Simulation summary

The band of the N-H stretch of weakly hydrogen-bonded NH bonded to two Si (one mode per cell) at the reacting site before the step N-H* + SiMe3Cl → N-SiMe2Cl* + CH4 on β-Si<sub>3</sub>N<sub>4</sub>(0001) with surface densities of 6.0 nm⁻² for NH<sub>2</sub> and 6.0 nm⁻² for NH (1.5 nm² cell) was studied in rev-vdW-DF2 (remark: not checked against measurements), where its surface-normal component of the infrared intensity per cell equals 12 km/mol.
the aqueous oxidation of the In-As bond of In(OH)2(H2O)-AsH2 (a cluster model of InAs) by HO2⁻ (3 further explicit waters, etchant at 1 mol/L, multistep oxidation) was studied in B3LYP-D4/C-PCM (remark: this method missed its lab check; the metal has fewer neighbors than in many solids, so may react far more easily than its film; the metal may hold too few waters; ωB97M-V's barriers on metals are below measured ones), where its increase in Gibbs energy at 25 °C across the pair of points setting the barrier in ωB97M-V equals 85.5 kJ mol⁻¹.
Y on Al's site next to interstitial H in α-Al2O3 [R-3c] (charge -1, C3 symmetry, local vibrational mode: the 2nd highest of 2, a bend or wag of H across its bonds to Al and Y, 2-fold degenerate) was studied in RPBE at r2SCAN's lattice, where its ν<sub>harm</sub> equals 1161 cm⁻¹.
Within PBEsol ΔSCF on r2SCAN+rVV10 geometries, an N atom (bonded to 2 C and Hf, and to Si of the surface; one of 3 alike) of intact adsorbed Hf(NEtMe)4 on Si-terminated bare CoSi<sub>2</sub>(111) surface (outermost trilayer Si-Co-Si) (coverage 0.91 per nm²) (remark: not checked against measurements) is found to have a core-level N 1s binding-energy shift (relative to N bonded to 2 C and Hf in gaseous Hf(NEtMe)4, after adding the adsorbate-free surface's work function) of 1.30 eV.
An N atom (in C4H12NSi; bonded to 2 C and Si, and to Al of the surface) of reacted SiMe2(NMe2)2 (split into C4H12NSi (on Al and N) and C2H6N (on Al)) on clean AlN(10-10) surface (coverage 1.08 per nm²) was studied in r2SCAN ΔSCF on r2SCAN+rVV10 geometries (remark: its lab check passed, but had no case like this; other products may be lower), where its nitrogen 1s ionisation energy referred to the adsorbate-free surface's vacuum level after calibration against a single measured line equals 404.59 eV, its nitrogen 1s core-electron binding energy shift (ΔCEBE) from the same level in the substrate equals 3.48 eV, its initial-state N 1s chemical shift referenced to the substrate signal equals 2.83 eV and its final-state component of the N 1s CLS (referenced to the substrate line) equals 0.65 eV.
The etch reaction ZrF4(s) + 2 HBr(g) → ZrF2Br2(g) + 2 HF(g) of bulk ZrF4 [C2/c] was studied in r2SCAN+rVV10, where its ΔE<sub>overall</sub> per atom removed equals 2.95 eV.
the gas-phase reaction GeH2(NMe3) → GeH2 + NMe3 was studied in PBE0-D3(BJ) (remark: not checked against measurements), where its bond dissociation enthalpy at 298 K equals 120.4 kJ mol⁻¹ and its entropy change of the reaction at 298 K and 1 bar equals 151 J/(mol K).
An O atom (bonded to 2 In and 1 Ga; 3.91 Å from the defect) at interstitial H (charge -1; as H on metal; nearest metals In at 1.9 Å, In at 2.0 Å, In at 2.2 Å, Zn at 2.9 Å and Ga at 3.2 Å) in amorphous indium gallium zinc oxide with an atomic ratio of In:Ga:Zn = 2:2:1 was studied in r²SCAN (remark: not checked against measurements; a learned potential made the glass; usually not the lowest form at this charge; without the cell's charged background, about 0.2 eV higher per unit of positive charge; with the core hole its sign may differ), where its O 1s XPS binding energy shift (initial-state approximation) referenced to the mean of all O sites in the defect-free film equals 0.37 eV and its initial-state ΔBE(O 1s) vs. the same atom without the defect equals -0.04 eV.